Calculated properties

Compound & Space group & Case & Theory & Remark & Result \\
\hline
15R-zinc monosulfide & R3m & Sb dopant on a S site (Sb(S)) (site 4 of 5), Sb doping level: 20% & LDA+U & doubtful & total magnetization of the cell 0.000 Bohr magnetons; maximum local spin moment 0.000 Bohr magnetons \\
orthorhombic magnesium monoxide & Ibam & As dopant on an O site (As(O)) (site 2 of 3), 1 out of 24 & LDA & - & total magnetization of the cell 1 Bohr magnetons; maximum local spin moment 0.272 Bohr magnetons \\
rock-salt lead monoselenide & - & Rh dopant on a Pb site (Rh(Pb)), 1 out of 16 & PBEsol & - & total magnetization of the cell 0.997 Bohr magnetons; maximum local spin moment 0.352 Bohr magnetons \\
tetragonal aluminium monoxycarbide & P-4m2 & N dopant on a C site (N(C)), 1 out of 8 & LDA & doubtful & total magnetization of the cell 0.332 Bohr magnetons; maximum local spin moment 0.004 Bohr magnetons \\
tetragonal FrNa2SbS4 & I-42m & Sn dopant on a Sb site (Sn(Sb)), 1 out of 4 & LDA & - & total magnetization of the cell 0.997 Bohr magnetons; maximum local spin moment 0.123 Bohr magnetons \\
vacancy-ordered double perovskite potassium hexachlorotitanate(IV) & - & Sr dopant on a K site (Sr(K)), 1 out of 8 & PBEsol & - & total magnetization of the cell 1 Bohr magnetons; maximum local spin moment 0.222 Bohr magnetons \\
tetragonal Ag2Cu2TiS4 & I-42m & Sb dopant on a S site (Sb(S)), 1 out of 16 & PBEsol & doubtful & total magnetization of the cell 0.332 Bohr magnetons; maximum local spin moment 0.046 Bohr magnetons \\
SrHOI & P63mc & neutral H vacancy, 32-atom cell & r2SCAN+rVV10 & - & total magnetization of the cell 1 Bohr magnetons; maximum local spin moment 0.870 Bohr magnetons \\
rock-salt stannous telluride & Fm-3m & Rh dopant on a Sn site (Rh(Sn)), 1 out of 16 & LMBJ & doubtful & total magnetization of the cell 1 Bohr magnetons \\
MgCe2Cu2 & P4/mbm & Ca substituting for Mg, 1 in 6 & MGGAC & doubtful: the cells may be in different spin or electronic states, so their differences needn't come from the stated change & total magnetization of the cell 13.71 Bohr magnetons; maximum local spin moment 1.036 Bohr magnetons \\
tetragonal Rb5CoTeO2 & P4/mmm & neutral vacancy on the Rb sublattice (V(Rb)) (10-fold site), 36-atom supercell & DD-r2SCANH & - & total magnetization of the cell 9 Bohr magnetons \\
alpha-nickel(II) molybdate & - & Ga dopant on a Ni site (Ga(Ni)) (site 1 of 2), 1 out of 4 & r2SCAN & - & total magnetization of the cell 5 Bohr magnetons; maximum local spin moment 1.651 Bohr magnetons \\
shandite-type Co3Sn2Se2 & - & neutral Co-on-Se antisite defect (Co(Se)), 28-atom supercell & r2SCAN+rVV10 & doubtful & total magnetization of the cell 17.03 Bohr magnetons \\
monoclinic Ba2Cu3VS6 & C2/c & Cl dopant on a S site (Cl(S)) (4-fold site), 1 out of 12 & PBEsol & - & total magnetization of the cell 1 Bohr magnetons; maximum local spin moment 0.786 Bohr magnetons \\
Ag2ZnSiO4 & Pc & Ni substituting for Si, 1 in 4 & PBEsol & - & total magnetization of the cell 4 Bohr magnetons; maximum local spin moment 1.816 Bohr magnetons \\
orthorhombic silicon(IV) selenide & Ibam & Re dopant on a Si site (Re(Si)), 1 out of 16 & r2SCAN & - & total magnetization of the cell 1 Bohr magnetons; maximum local spin moment 0.573 Bohr magnetons \\